BTO (11-20) surface [P6_3/mmc, no. 194], top layer half a plane of O, then O, from the bulk band edges | HSE06 hybrid DFT | electron affinity: 3.46 eV; vs measured: BaTiO3 (phase not stated): electron affinity 3.82 eV (conduction band minimum relative to vacuum)